Computed values

Compound; Space group; Theory; Result
Cr2TcAsO6; P1; r²SCAN+U; "average Cr Bader charge 1.70 e; average Tc Bader charge 2.01 e; average As Bader charge 1.77 e; average O Bader charge -1.20 e"
HoIrGe2; Immm; r²SCAN; "average Ho Bader charge 1.67 e; average Ir Bader charge -1.39 e; average Ge Bader charge -0.14 e"